First-principles data

Task: estimate the ωB97M-V/SMD//B3LYP-D4 with no outer waters result for aqueous [Sn(C2O4)2]²⁻ (distorted seesaw, singlet, ligand bound by 4 carboxyl O; ligand, in any protonation state: oxalate).
Answer: IAO-derived charge on the tin atom 1.12 e and mean intrinsic atomic orbital charge per oxalate ligand -1.56 e